{"formula": "am-InGaZnO4", "case": "Ga atom (bonded to 4 O; 2.71 Å from the defect) at interstitial H (charge -1; as a hydroxyl; nearest metals Ga at 2.5 Å, Ga at 2.7 Å, In at 2.8 Å, Ga at 3.2 Å and Zn at 3.2 Å)", "xc": "DFT (r2SCAN)", "remark": "such values missed their lab check; a learned potential made the glass; it may ionize in a larger cell; metals trap two of the electrons, and in HSE06 such forms are almost never as stable as charge +1; includes a lasting rearrangement of the glass", "quadrupole coupling C_Q of ⁷¹Ga [MHz]": 12.6, "field-gradient asymmetry η": 0.68}